formula; case; theory; remark; result
oxygen interstitial close to the amorphous La2O3/amorphous SiO2 interface; within amorphous La2O3, 1.8 Å off interface 1, attached to 4 La in charge state q = +2, to 4 La in charge state q = -2; r2SCAN; "one site in one model; a metastable level in HSE06; includes a wider rearrangement of the stack; the defect moves or rebonds away from this site; not converged with the cell's size; the same calculation in HSE06 missed its lab check"; "(0/-1) charge transition level above the a-La2O3 VBM 1.39 eV; (-1/-2) charge transition level above the a-La2O3 VBM 0.56 eV"
oxygen vacancy near the a-La2O3/a-HfO2 interface; 2.2 Å from interface 2 in a-HfO2, coordinated by 4 Hf; TASK; "one site in one model; the defect moves or rebonds away from this site; not converged with the cell's size; a lower structure may be missing; the same calculation in HSE06 missed its lab check"; (+2/0) charge transition level above the a-La2O3 VBM 2.99 eV